Hf-Ru-Al compound Hf₂RuAl₃ (P6₃/mmc, no. 194) / LDA (VWN) / density of states within about 0.4 eV of the Fermi level 0.775 states/eV per atom
niobium tungsten molybdenum sulfide NbW₂MoS₈ (P3m1, no. 156), -1.2% [11̄00] uniaxial strain / rVV10 / density of states within about 0.4 eV of the Fermi level 0.209 states/eV per atom / energy relative to the unstrained cell 1.590 meV/atom / uniaxial stress, positive in tension -2.275 GPa
Pb5 Se4 Te1 (P3m1, no. 156), at the lattice parameters of Hg₅Se₄Te / r2SCAN / density of states within about 0.4 eV of the Fermi level 0.259 states/eV per atom
B1 S2 Se1 Y4 (Cmmm, no. 65) / r2SCAN / density of states within about 0.4 eV of the Fermi level 0.268 states/eV per atom
NbSn2PtSe8 (P2/m), on the lattice of NbSn2PtS8 / vdW-DF2 / density of states within about 0.4 eV of the Fermi level 0.353 states/eV per atom
V-Cr-Ga compound V₆Cr₅Ga (Immm, no. 71) / r2SCAN / density of states within about 0.4 eV of the Fermi level 0.861 states/eV per atom
Au-Ni-Cu-In compound AuNi₄Cu₄In₃ (P3m1, no. 156), at 3 GPa / LDA / density of states within about 0.4 eV of the Fermi level 0.480 states/eV per atom
C₁₄H₈AuSb₆O₂ (P1̄, no. 2), at 3 GPa / rVV10 / density of states within about 0.4 eV of the Fermi level 0.099 states/eV per atom
La2NiGa10 (I4/mmm), +1% biaxial strain in the (100) plane / PBEsol / density of states within about 0.4 eV of the Fermi level 0.278 states/eV per atom / mean in-plane stress, positive in tension 1.020 GPa
L12 Ni₃Ge (Pm3̄m, no. 221) / SOGGA11 / density of states within about 0.4 eV of the Fermi level 0.717 states/eV per atom
Ti-Cr-Al compound Ti₆CrAl₅ (P2/m, no. 10) / WC / density of states within about 0.4 eV of the Fermi level 0.884 states/eV per atom
Co2 Cu1 Fe1 Ge8 La4 (Cm, no. 8), under biaxial strain of -4.5% in the (001) plane / r²SCAN+SOC / density of states within about 0.4 eV of the Fermi level 0.484 states/eV per atom
CeNbO4 (C2/c) / PBEsol+SOC / density of states within about 0.4 eV of the Fermi level 1.294 states/eV per atom / largest spin moment on one atom 0.717 μB / largest orbital moment on one atom, in size 0.808 μB
tin telluride SnTe₂ (Pa3̄, no. 205), relaxed from the Pbca structure / TASK (remark: doubtful) / density of states within about 0.4 eV of the Fermi level 0.486 states/eV per atom
hafnium titanium selenide HfTi₄Se₁₀ (P3̄m1, no. 164) / r²SCAN+rVV10 / density of states within about 0.4 eV of the Fermi level 0.276 states/eV per atom
C4 Si1 Ta2 Zr4 (C2/m, no. 12), at 8 GPa / vdW-DF-cx / density of states within about 0.4 eV of the Fermi level 0.332 states/eV per atom